DFT results

Crystal, Case, Theory, Remark, "Minimum removal energy over the sites sampled, any ligands coming from the surface [eV]"
originally adsorbate-free amorphous Al2O3 following an uptake of 7.2 HCl per nm², "removal of one surface atom as H2O(g), surface unit cell of 1.11 nm²", rev-vdW-DF2//r²SCAN+rVV10, "not checked against measurements; a rebuilt layer, which a real surface needn't reach; an upper bound; one patch of a glass that a learned potential made", 1.36